First-principles data

1. binding of C₆H₅NO₂ to [WO₄]²⁻ in water to give [WO₃(C₆H₄NO₂)(OH)]²⁻, ligand, in any protonation state: picolinate: ωB97M-V/C-PCM//B3LYP-D4 with no outer waters (remark: not checked against measurements, and ωB97M-V/SMD's mean absolute error on binding constants is 9.3 log units) log10(Keq) at T = 25 °C 4.4
2. the aqueous equilibrium [TiO(OH)4]²⁻ + C6H6O ⇌ [TiO(C6H5O)(OH)3]²⁻ + H2O, ligand, in any protonation state: phenolate: PBE0-D3(BJ)/SMD//B3LYP-D4 with no outer waters (remark: not checked against measurements, and ωB97M-V/SMD's mean absolute error on binding constants is 9.3 log units) log10(Keq) at T = 25 °C 3.2
3. reaction of [MoO(OH)₃(H₂O)] with C₄H₆O₆ in water to give [MoO(C₄H₄O₆)(OH)(H₂O)₂] and H₂O, ligand, in any protonation state: L-tartrate: ωB97M-V/SMD//B3LYP-D4 with 12 explicit outer waters (remark: not checked against measurements, and ωB97M-V/SMD's mean absolute error on binding constants is 2.5 log units) log10(Keq) at T = 25 °C 5.1, standard-state reaction Gibbs free energy (25 °C) -29.2 kJ/mol
4. the aqueous equilibrium [TaO(C6H4O2)(OH)2(H2O)]⁻ + C6H6O2 ⇌ [Ta(C6H4O2)2(OH)2]⁻ + 2 H2O, ligand, in any protonation state: catecholate: ωB97M-V/SMD//B3LYP-D4 with 12 explicit outer waters (remark: not checked against measurements, and ωB97M-V/SMD's mean absolute error on binding constants is 2.5 log units) log10(Keq) at T = 25 °C 5.8, standard-state reaction Gibbs free energy (25 °C) -32.9 kJ/mol